Calculated properties

r2SCAN gives near-interfacial V_O defect containing 2 added H atoms, m-HfO₂(001) on a-SiO₂ (2.5 Å into the monoclinic HfO2 from interface 1) (remark: one site in one model; the passivant doesn't stay bonded at the defect; its depth differs with its charge; not checked against measurements) a binding energy (positive if bound) relative to 2 separate atoms of interstitial H 4.7 Å into the monoclinic HfO2 (Fermi level at the VBM of monoclinic HfO2) of -0.05 eV.